| Compound | Symmetry | Case | Theory | Result |
|---|---|---|---|---|
| Zr₄MnSi (210) | P4/mcc | - | r²SCAN | vacuum work function 3.64 eV |
| Ni2FeSbO6 | R3 | - | r2SCAN+U | mean atomic volume 10.5 Å^3/atom |
| Mn₄Rh₂IrGa | I4̄m2 | - | r²SCAN | bulk modulus B0 159 GPa |
| Ti3AlN | Cmcm | - | r²SCAN | formation energy -1.09 eV/atom |
| Cs₉Os₄O₂₁ | P1 | - | r²SCAN | mass density 4.84 g/cm³; energy relative to the most stable decomposition products 59 meV/atom; energy of cohesion 4.30 eV/atom |
| GeRuO₃ | Pmn2₁ | - | r²SCAN | net magnetic moment μ 0.01 Bohr magnetons per atom |
| Mg₂(CH₂O₂N)(BO₃) | C2 | - | r2SCAN+rVV10 | mass density 1.78 g/cm³; energy relative to the most stable decomposition products 78 meV/atom; energy of cohesion 5.37 eV/atom |
| Hf₂TiO₅ | P1 | - | r2SCAN+U | mean atomic volume 12.1 Å^3/atom |
| Fr₂BiCu₃F₁₁ | Cm | - | r2SCAN+U | formation energy -2.31 eV/atom |
| ScTi3Fe4Sn4 | Pm | - | r²SCAN | mass density 7.11 g/cm³; energy of cohesion 4.35 eV/atom; DOS at EF 0.356 per eV per atom |
| GeS₂ | C2 | - | HSE06 | net magnetic moment μ 0.00 Bohr magnetons per atom |
| Ti₂MoN₄ | Pnnm | - | r²SCAN | mass density 5.62 g/cm³; energy relative to the most stable decomposition products 96 meV/atom; energy of cohesion 6.15 eV/atom; DOS at EF 0.07 per eV per atom |
| La₂ZnNiS₆ | P2₁2₁2₁ | - | r2SCAN+rVV10 | mean atomic volume 20.8 Å^3/atom |
| Mn₁₃Pd₇Zn | C2 | - | r²SCAN | mean atomic volume 14.7 Å^3/atom |
| Nb4Co2N | Fd-3m | - | r²SCAN | bulk modulus B0 231 GPa |
| TiVN₂ | R3̄m | double counting: following, bands: r2scan, kelvin: 600 | r2SCAN+DMFT at 600 K, paramagnetic | paramagnetic DMFT band gap 0.0 eV |